hexagonal hafnium indium antimonide (Hf6InSb2) in P-62m, hexagonal / r2SCAN / CIE 1976 lightness: 79 / CIELAB a*: -4 / CIE b*: 13 / chroma C*: 13
triclinic ordered BaMg0.5Zn2.5 in P1, triclinic / r2SCAN / elastic tensor component C44: 10.8 GPa / elastic tensor component C55: 16.9 GPa / elastic tensor component C66: 17.1 GPa / elastic tensor component C14: 0.2 GPa / elastic tensor component C15: -3.8 GPa / elastic tensor component C16: 1.9 GPa
monoclinic CaGeCl4 in C2, monoclinic / r²SCAN+rVV10 / conduction-band effective mass: 0.85 m_0
C8H9NO2 in P21/c / r²SCAN+rVV10 / energy above the ground-state hull: 250 meV per atom / cohesive energy: 4.84 eV per atom / mass density: 1.47 g cm⁻³